Task: estimate the r2SCAN+rVV10 result for KCmCl4 in P-1.
Answer: volume 28 Å³ per atom

Task: estimate the r2SCAN+U result for RbCoPuCl6 in P312.
Answer: volume 32 Å³ per atom

Task: estimate the r2SCAN+rVV10 result for Rb2LiCmBr6 in Fm-3m.
Answer: volume 33 Å³ per atom

Task: estimate the r²SCAN result for Sc2ZrAgN in P4/mmm.
Answer: volume 17 Å³ per atom

Task: estimate the r²SCAN result for La4Pt3Au in Pmm2.
Answer: volume 26 Å³ per atom

Q: What does r²SCAN give for Ti6IrGa5 in Immm?
A: The volume is 15 Å³ per atom.

Q: What does r²SCAN give for La6RuSn2 in P-62m?
A: The volume is 31 Å³ per atom.

Q: What does r²SCAN give for Y5Pd2Ag in I4/mcm?
A: The volume is 25 Å³ per atom.

Q: What does r2SCAN+rVV10 give for KAg2YBr6 in R3?
A: The volume is 31 Å³ per atom.

Task: estimate the r²SCAN result for Mg5RhAg4 in P4/mmm.
Answer: volume 17 Å³ per atom

Task: estimate the r²SCAN result for ZrNbZn17 in R3m.
Answer: volume 14 Å³ per atom

Task: estimate the r²SCAN result for Li3CuCl6 in Cmc21.
Answer: volume 24 Å³ per atom